Computed values

We ran HSE06 on a C_{i}⁰ center in Hf6ZrC3N4 (C2/m, No. 12) (42-atom cell, from the pure elements) (remark: doubtful: it includes the strain energy of another functional's geometry) and found that its formation energy is 4.78 eV.
We ran mBEEF on a neutral Li vacancy in LiCNS (Pnma) (32-atom cell, from the pure elements) (remark: doubtful: it includes the strain energy of another functional's geometry) and found that its formation energy is 3.86 eV.
We ran LAK on a V_{Ge}⁰ center in YAlGe2O7 (C2, No. 5) (33-atom cell, from the pure elements) (remark: doubtful: it includes the strain energy of another functional's geometry) and found that its formation energy is 10.86 eV.
We ran PET-OMat-S (machine-learned potential) on a V_{Sr}⁰ center (site 2 of 2) in Sr4AuN2I (R-3m, No. 166) (32-atom cell, from the pure elements) and found that its formation energy is 3.75 eV.
When a V_{Mg}⁰ center in MgMnSi (P4/nmm, No. 129) (24-atom cell, from the pure elements) is calculated with r2SCAN (remark: doubtful), the formation energy is 1.87 eV.
When an As_{P}⁰ center (site 2 of 6) in In2Ga2P3As (Pm, No. 6) (32-atom cell, from the pure elements) is calculated with SevenNet-0 (machine-learned potential), the formation energy is 0.03 eV.
When a Fe_{Al}⁰ center in Fe2GaAl (Fm-3m, No. 225) (32-atom cell, from the pure elements) is calculated with SCAN+rVV10 (remark: doubtful: it includes the strain energy of another functional's geometry), the formation energy is 1.22 eV.
When a V_{Mo}⁰ center in MoSeTe (P6_3mc, No. 186) (24-atom cell, from the pure elements) is calculated with MACE-MPA-0 (machine-learned potential) (remark: doubtful: it includes the strain energy of another functional's geometry), the formation energy is 2.81 eV.
When a neutral Pd vacancy in Fe2PtPdNi8 (P4/mmm) (48-atom cell, from the pure elements) is calculated with MACE-MPA-0 (machine-learned potential), the formation energy is 1.03 eV.
When a V_{Sn}⁰ center (site 1 of 4) in Sn4GeS4Se (Cm, No. 8) (30-atom cell, from the pure elements) is calculated with LDA (remark: doubtful: it includes the strain energy of another functional's geometry), the formation energy is 0.78 eV.
When a neutral P vacancy in In2PAs (Pca21) (32-atom cell, from the pure elements) is calculated with PBEsol, the formation energy is 1.57 eV.
When a Sb_{Al}⁰ center in In3AlAs2Sb2 (Amm2, No. 38) (32-atom cell, from the pure elements) is calculated with SevenNet-l3i5 (machine-learned potential), the formation energy is 1.33 eV.
When a V_{In}⁰ center in MgInAl (P4/nmm, No. 129) (54-atom cell, from the pure elements) is calculated with SevenNet-l3i5 (machine-learned potential), the formation energy is 0.22 eV.
We ran r2SCAN on a V_{In}⁰ center in MgInBi (F-43m, No. 216) (24-atom cell, from the pure elements) (remark: doubtful) and found that its formation energy is 0.24 eV.
When an I_{Cl}⁰ center in Y2H2ClI3 (P3m1, No. 156) (32-atom cell, from the pure elements) is calculated with r2SCAN+D3(BJ)-ATM, the formation energy is 1.02 eV.
We ran r2SCAN+SOC on a V_{N}⁰ center (site 3 of 3) in ZrNb5N6 (P-6m2, No. 187) (48-atom cell, from the pure elements) (remark: doubtful: it includes the strain energy of another functional's geometry) and found that its formation energy is 3.33 eV.
We ran SevenNet-0 (machine-learned potential) on a V_{Zn}⁰ center (3-fold site) in LaZn3N3 (P6_3/mmc, No. 194) (42-atom cell, from the pure elements) and found that its formation energy is 2.66 eV.
We ran vdW-DF2 on a Li_{i}⁰ center in Sc5AlN6 (Cmmm, No. 65) (24-atom cell, from the pure elements) (remark: doubtful: it includes the strain energy of another functional's geometry) and found that its formation energy is 3.16 eV.
We ran PBEsol on a neutral Ga-on-Ir antisite in BaIrGa6 (P4/mmm) (32-atom cell, from the pure elements) and found that its formation energy is 0.86 eV.
We ran vdW-DF on a C_{i}⁰ center in Ag2CuAl (P2/m, No. 10) (32-atom cell, from the pure elements) (remark: doubtful: it includes the strain energy of another functional's geometry) and found that its formation energy is 2.66 eV.
We ran r2SCAN on a V_{O}⁰ center (site 4 of 6) in CsAuI4O12 (C2, No. 5) (36-atom cell, from the pure elements) and found that its formation energy is 1.33 eV.
We ran MS-B86bl on a S_{Sn}⁰ center (next to 3 S and 3 Te) in TiSn3S4Te4 (Cm, No. 8) (24-atom cell, from the pure elements) (remark: doubtful: it includes the strain energy of another functional's geometry) and found that its formation energy is 1.37 eV.
We ran r2SCAN on an In_{As}⁰ center (next to 4 Ga) in In4Ga2P3As3 (P-4m2, No. 115) (24-atom cell, from the pure elements) (remark: doubtful) and found that its formation energy is 2.43 eV.
We ran PBEsol on a neutral Au-on-Cd antisite in CsAuCdSe2 (C2/m) (30-atom cell, from the pure elements) and found that its formation energy is 1.92 eV.